First-principles data

Within HSE06, In$_4$AlN$_5$ (space group I$\bar{4}$m2, no. 119) is found to have a theoretical band gap of 1.06 eV.
Within HSE06, LaZnSi (space group P$\bar{6}$m2, no. 187) (+3% biaxial strain in the (0001) plane, other dimensions held) is found to have a theoretical band gap of 0.00 eV.